Calculated properties

| Formula | Case | Functional | Remark | Result |
|---|---|---|---|---|
| bare (100) face of TiN | surface Ti atom (bonded to 5 N, and to O of the adsorbate; 0.1 Å below the adsorbate-free surface's top heavy atom) beside intact adsorbed H2O2, coverage 0.86 × 10¹⁴ cm⁻² | r2SCAN ΔSCF on r2SCAN+rVV10 geometries | its lab check passed, but had no case like this; its calibration, in a metal, may not carry over; at best metastable, as a reacted form is lower | Ti 2p3/2 binding energy (referenced to the Fermi level, calibrated to one measured line) 454.83 eV |
| bare C54-TiSi2(001) | surface Ti atom (bonded to 8 Si, and to S of the adsorbate; level with the adsorbate-free surface's top heavy atom) beside intact adsorbed BuSH, coverage 0.64 per nm² | RPBE ΔSCF on r2SCAN+rVV10 geometries | its lab check passed, but had no case like this; the thin slab distorts; the surface is metastable, as it has a lower form; its calibration, in a metal, may not carry over | Ti 2p3/2 binding energy (referenced to the Fermi level, calibrated to one measured line) 453.86 eV |
| m-ZrO2(010) with TiN(001) top and bottom electrodes | Ti atom (bonded to 5 N at 2.07 to 2.20 Å and 1 O at 2.18 Å; in the electrode's outer plane) in a stack | LAK ΔSCF on r2SCAN geometries | atoms' shifts narrowly missed their lab check; one small model of the interface; the stack has a lower, rebuilt form; the stack's own moments are left out | Ti 2p3/2 binding energy relative to the Fermi level, calibrated to one measured line 455.22 eV; Ti 2p binding energy shift relative to the average peak position in the electrode interior 0.23 eV |
| m-HfO2(010) with TiN(001) top and bottom electrodes | Ti atom (bonded to 1 O at 2.05 Å and 5 N at 2.07 to 2.23 Å; in the electrode's outer plane) in a stack | PBEsol ΔSCF on r2SCAN geometries | atoms' shifts narrowly missed their lab check; one small model of the interface; the stack has a lower, rebuilt form | Ti 2p3/2 binding energy relative to the Fermi level, calibrated to one measured line 455.97 eV; Ti 2p binding energy shift relative to the average peak position in the electrode interior 0.45 eV; initial-state shift ΔE_B of the Ti 2p level relative to its mean in the interior of the electrode 0.49 eV; Ti 2p BE shift due to final-state effects, relative to the mean BE inside the electrode -0.04 eV |